First-principles data

Compound; Case; Functional; Remark; Result
N on O's site in amorphous InGaZnO4 (cooled at 3 K/ps); at an O site originally bonded to Ga at 1.85 Å, Zn at 2.03 Å, Zn at 2.07 Å, Zn at 2.09 Å; HSE06 hybrid DFT; "a learned potential made the glass; not checked against measurements, and a related check on crystals missed; the RPA puts such levels lower in energy; one site in one model"; (+1/-1) transition level below the conduction band 0.86 eV
a-InGaZnO (In:Ga:Zn = 1:1:2) with one O atom replaced by N; O site with initial bond lengths O–Zn = 1.94 and 2.00 Å, O–In = 2.12 Å, O–Ga = 2.14 Å; HSE06 hybrid DFT; "a learned potential made the glass; not checked against measurements, and a related check on crystals missed; the RPA puts such levels lower in energy; one site in one model"; (+1/-1) transition level below the conduction band 1.33 eV
N_O defect in amorphous In2O3; O site originally coordinated by three In atoms at 2.02, 2.10 and 2.16 Å; HSE06 (relaxed in HSE06); "a learned potential made the glass; not checked against measurements, and a related check on crystals missed; the RPA puts such levels lower in energy; one site in one model"; (+1/-1) transition level below the conduction band 0.21 eV
Cl dopant at the O site of amorphous Ga-Zn-O with cation ratio Ga:Zn = 2:1; O site originally coordinated by three Ga atoms at 1.86, 1.92 and 2.02 Å; r2SCAN meta-GGA; "a learned potential made the glass; not checked against measurements; one site in one model"; (+1/-1) transition level below the conduction band -0.29 eV
O_i defect in amorphous In-Ga oxide, cation ratio In:Ga = 1:5; site geometry at q = 0: peroxide, O(1)–Ga 1.88 Å, O(1)–In 2.13 Å, O(2)–Ga 1.96, 1.98 Å; r2SCAN meta-GGA; "a learned potential made the glass; not checked against measurements, and a related check on crystals missed; a single hole may be bound too weakly; one site in one model"; "(0/-1) acceptor level below the conduction band 1.11 eV; (-1/-2) double acceptor level below the conduction band 1.06 eV; (0/-1) acceptor level above the valence band 0.95 eV; (-1/-2) double acceptor level above the valence band 1.00 eV"
CH3 on N's site in free-standing monolayer h-BN; -; r2SCAN+rVV10; "the same atoms are lower as another defect; one charge is never the lowest in HSE06 (negative U); the conduction band edge is a weakly bound state; such values missed their lab check"; (0/-1) acceptor level below the conduction band -0.66 eV
interstitial O in amorphous In-Ga-Zn oxide (In:Ga:Zn = 1:4:1); at a site where it rests at charge 0 as a peroxide ion, with O bonded to Ga at 1.92 Å, Ga at 1.95 Å, and O bonded to Zn at 2.07 Å, In at 2.25 Å; DD-PBE0; "a learned potential made the glass; not checked against measurements, and a related check on crystals missed; one site in one model"; "(0/-2) transition level below the conduction band 1.85 eV; (0/-2) transition level above the valence band 2.49 eV"
N dopant at the O site of amorphous In-Ga-O with cation ratio In:Ga = 1:2; at an O site with original bond lengths of 1.93, 1.95 and 1.97 Å (Ga–O) and 2.15 Å (In–O); DD-PBE0; "a learned potential made the glass; not checked against measurements, and a related check on crystals missed; a single hole may be bound too weakly; one site in one model; may include the glass's own relaxation; includes a lasting rearrangement of the glass"; "(+1/0) donor level below the conduction band 1.28 eV; (0/-1) acceptor level below the conduction band 1.08 eV; (+1/0) donor level above the valence band 2.72 eV; (0/-1) acceptor level above the valence band 2.92 eV"
interstitial O in amorphous Ga-Zn oxide (Ga:Zn = 1:5); at a site where it rests at charge 0 as a peroxide ion, with O bonded to Zn at 2.03 Å, Zn at 2.04 Å, Zn at 2.06 Å, and O bonded to Zn at 1.93 Å, Zn at 2.10 Å; HISS; "a learned potential made the glass; not checked against measurements, and a related check on crystals missed; a single hole may be bound too weakly; one site in one model"; "(0/-1) acceptor level below the conduction band 0.96 eV; (-1/-2) double acceptor level below the conduction band 1.67 eV; (0/-1) acceptor level above the valence band 2.53 eV; (-1/-2) double acceptor level above the valence band 1.82 eV"
hydrogen interstitial defect in amorphous In-Ga-Zn oxide of metal composition In:Ga:Zn = 2:1:3; 162-atom model no. 6; r2SCAN meta-GGA; "a learned potential made the glass; not checked against measurements; the RPA puts such levels lower in energy"; depth of the (+1/-1) level below the conduction band edge with each charge state at its most stable site and only the hydride counted at -1 -1.26 eV
a-InGaZnO (In:Ga:Zn = 4:2:3) with one O atom replaced by N; first shell of the O site before the defect is introduced: Zn at 1.94 Å, In at 2.12, 2.24 and 2.28 Å; HSE06 (relaxed in HSE06); "a learned potential made the glass; not checked against measurements, and a related check on crystals missed; the RPA puts such levels lower in energy; one site in one model"; (+1/-1) transition level below the conduction band 0.82 eV
N dopant at the O site of amorphous In-Zn-O with cation ratio In:Zn = 5:1; O site originally coordinated by three In atoms at 2.06, 2.13 and 2.24 Å; r2SCAN meta-GGA; "a learned potential made the glass; not checked against measurements, and a related check on crystals missed; a single hole may be bound too weakly; one site in one model; includes a lasting rearrangement of the glass"; "(+1/0) donor level below the conduction band -0.27 eV; (+1/0) donor level above the valence band 1.14 eV"